First-principles data

Calculations on a Ga atom (bonded to 5 O at 1.86 to 2.13 Å) in Ga-Zn-O in the amorphous phase (Ga:Zn at. ratio 1:2) (defect-free, quenched sample 4) with r2SCAN (remark: such values missed their lab check; a learned potential made the glass) yield a quadrupole interaction constant C_Q of the ⁷¹Ga nucleus of -10.4 MHz and an asymmetry parameter of the nuclear quadrupole interaction of 0.38.

Calculations on gaseous Rh(NH2)4F2 with PBE0-D3(BJ)//ωB97X-D3(BJ) (remark: spin-contaminated) yield an energy of the quartet relative to the doublet of 35.5 kJ/mol.

Calculations on Rh at the coincidence-site interface joining Mo(001) to TiN(001) (one solute atom per 0.79 nm², matched at 8:9 surface cells, rotated by 45°, TiN strained by -0.7% and -0.7%) with r2SCAN (remark: this method missed its lab check; an idealized interface, with no sites tried inside the TiN) yield a change in Griffith work of interfacial separation per solute atom (Rice-Wang, negative if embrittling), solute on the molybdenum fracture surface of 1.02 eV and a ΔW_sep per unit area, solute staying with the Mo slab on separation of 0.21 J m-2.

With r2SCAN, we obtain for H interstitial at the (a+c)-type threading dislocation of mixed character in AlN in #186 (Burgers vector 1/3⟨11-23⟩, line along [0001], glide plane (1-100), lowest core structure found, one defect per 10.0 Å of line) a shortest interatomic distance from H in the bulk crystal (charge state +1) of 1.01 angstrom and a Lowdin charge of H, bulk defect in charge state +1 of 0.25 e.

Calculations on polar Pca2₁ HfO2 containing Sc on 6.25% of cation sites together with compensating O-site vacancies on 1.56% of O sites (clamped to the polar phase's (001) plane at +2% biaxial strain, in its own lowest orientation, one quasi-random Hf30Sc2O63 cell) with r2SCAN (remark: not checked against measurements) yield a ΔE relative to the polar Pca2_1 film of -15.5 meV per formula unit.

With RPBE//rev-vdW-DF2, we obtain for CH2CHCH2* on Al/Ir-terminated IrAl(110) precovered with 5.9 Al(CH3)/nm² (1.02 nm² cell) (remark: the same calculation in rev-vdW-DF2 missed its lab check on clean surfaces) a formation energy relative to CH4(g) and H2(g) of 4.63 eV.

Calculations on the reaction Si-H + HCl → Si-Cl + H2 of one molecule with one Si-H bond in hydrogenated amorphous silicon carbonitride (a-SiCN:H, 21 at.% H, Si46N32C26H28 cell) (at one 1.5 Å bond picked as typical, with the attacked Si bonded to H at 1.50, C at 1.78, C at 1.82 and C at 1.97 Å, and the leaving H to 1 Si) with r2SCAN+rVV10 (remark: barely checked against measurements; the glass is a bond-switching model; other bonds change too; this glass's gap and easiest reactions may be those of defects; probably about 0.2 eV too low, to judge by coupled cluster on molecules) yield an energy of the transition state with respect to the separated reactants (free molecule and glass) of 0.88 eV and a reaction barrier measured from the molecule's most stable state beside the bond of 1.42 eV.

With HISS, we obtain for H_i close to the Si(001)–Si2N2O boundary (1.3 Å into the Si from interface 2, bonded to 2 Si at charge +1, bonded to 1 Si at charge -1) (remark: one site in one model; the same calculation in HSE06 missed its lab check) a Hubbard U of the defect level, U_eff, with q = 0 as the middle charge state of -0.04 eV.

With PBE0-D3(BJ)/SMD//B3LYP-D4, we obtain for the aqueous etch step in which OH⁻ breaks the Si-O bond of the Sn-silicate cluster SiF3-OSn(OH)3 (3 further explicit waters, etchant at 1 mol/L, associative path) (remark: this method missed its lab check; the change with temperature is unreliable; the metal has fewer neighbors than in many solids, so may react far more easily than its film; the metal may hold too few waters; forms with a further bridge, which can be much lower, were left out) a log10 of the pseudo-first-order Eyring rate constant per bond in s⁻¹ at 80 °C and 1 mol/L etchant of 8.1.

Calculations on V_O + F near the interface of a-SiO2 on a-InGaZnO4 (6.3 Å into the amorphous InGaZnO4 from interface 2) with r2SCAN (remark: one site in one model; an unsure charge correction; a lower structure may be missing; not checked against measurements) yield a fluorine binding energy with respect to interstitial F 5.1 Å into amorphous InGaZnO4 (positive = bound), Fermi level at the valence-band maximum of amorphous InGaZnO4 of 1.54 eV.

With HSE06 + transition-state theory with r2SCAN prefactors, we obtain for H interstitial in amorphous In-Ga-Zn-O (In:Ga:Zn = 1:3:2) (mean over sites) (remark: a learned potential made the glass; not checked against measurements; in r2SCAN it would probably ionise first at some sites; leaves out hops that are too fast for the theory, which lowers the mean) a log10(rate/s⁻¹) at T = 400 °C, metal-bound H hopping to another metal by the lowest-barrier path, charge -1 of 6.8.

With HISS, we obtain for an N dangling bond bonded to two Si, close to the interface of Si3N4 on polar Al0.25Ga0.75N faces (2.7 Å into the amorphous Si3N4 from interface 1, the metal face, (0001), of Al0.25Ga0.75N against Si3N4, total charge +1, reaction: among the atoms of N-H + H on an anion, a step that breaks Al-H, N-H and N-H and forms H-H and N-H) (remark: one path at one site in one model; a more direct path may be much lower; not checked against measurements) an E(TS) − E(neutral DB) − E(H2, gas) − E(hole at Al0.25Ga0.75N VBM) of -2.15 eV.

With DD-r2SCAN, we obtain for a substitutional S impurity at the C site paired with a substitutional As impurity at the Si site in 4H-SiC (in its lowest form at each charge) (remark: the pair may not be bound; not checked against measurements) a lowest eigenvalue of the elastic dipole tensor in charge state +3, with the Fermi level at the VBM (positive for lattice expansion) of 8.1 eV, a middle of the three eigenvalues of the elastic dipole P, charge state q = +3, Fermi level pinned at the VBM, P > 0 for expansion of 21.7 eV and a largest principal elastic dipole component, q = +3, Fermi level referenced to and set at the VBM (positive sign for lattice dilation) of 22.0 eV.

With PW6B95-D3(BJ)//ωB97X-D3(BJ), we obtain for the gas-phase ligand exchange BBr3 + BCl3 → BBr2Cl + BBrCl2 (remark: not checked against measurements) a 298 K enthalpy of the transition structure for elementary step 1 of 2 on the singlet PES relative to infinitely separated reactants of 59.8 kJ/mol.

With LAK on r2SCAN geometries, we obtain for an In atom (bonded to 5 O; 2.87 Å from the defect) at interstitial H (charge +1; as a hydroxyl; nearest metals Ga at 2.5 Å, In at 2.6 Å, Ga at 2.6 Å, In at 2.7 Å and In at 2.9 Å) in amorphous In-Ga oxide (In:Ga = 1:2) (remark: such values missed their lab check, which had only other elements; a learned potential made the glass) an indium-115 quadrupolar coupling C_Q of 218 MHz.

With r2SCAN+rVV10, we obtain for the ligand transfer F* + AlCl(CH3)2 → CH3* + AlFCl(CH3), which hands CH3 to a top Hf atom (originally bonded to 5 F and 3 O) on fluorinated monoclinic HfO2(-111), with 18.3 F per nm² (1.31 nm² cell) (remark: this method missed its lab check on barriers; a higher saddle may lie on the way; a more strongly bound state lies off this path; other bonds change too; the barrier may be largely the molecule's release from another site; the starting site has a lower form; the surface is metastable, as it has a lower form) a maximum energy climb along the path through desorption, from any state to a later one of 1.87 eV.